Computed values

- α-cristobalite SiO2(101) with a single-silanol density of 4.9 nm⁻², band of the O-H stretch of OH bonded to Si (one mode per cell) at the reacting site before the step Hf-O-H* + HfCl4 → Hf-O-HfCl3* + HCl (earlier: HfCl4 binds at O-H and loses Cl as HCl, then H2O replaces the grafted group's Cl with OH, releasing HCl (three times)), 1.6 nm² cell: rev-vdW-DF2 (remark: such values missed their lab check in r2SCAN+rVV10) harmonic frequency 3654 cm-1